We ran r2SCAN on HSE06 geometries on Te_{Si}–F_{i} in diamond cubic Si (charge 0, spin 1/2, about C3v symmetry, nucleus: Te with 4 Si at 2.61 to 2.90 Å, part of the defect, 2.61 Å from the atom with the most spin) (remark: the cell is far too small for this state; sensitive to the k-mesh; the isotropic part lacks core polarization; in a test radical the isotropic part was over 25% off the all-electron value) and found that its isotropic ¹²⁵Te hyperfine coupling a is -1574 MHz and its axial ¹²⁵Te hyperfine coupling b (A∥ = a + 2b) is -42.1 MHz.

We ran HSE06 on a Te_{O} center in monoclinic HfO2 (charge +1, spin 1/2, on the O site with 3 Hf at a mean 2.08 Å, about C1 symmetry, nucleus: Te with 2 O at 2.43 to 2.63 Å and 4 Hf at 2.58 to 2.93 Å, part of the defect and with the most spin) (remark: this charge is never the stable one; the isotropic part lacks core polarization; in a test radical the isotropic part was over 25% off the all-electron value) and found that its isotropic ¹²⁵Te hyperfine coupling a is -80.5 MHz and its axial ¹²⁵Te hyperfine coupling b (A∥ = a + 2b) is -743 MHz.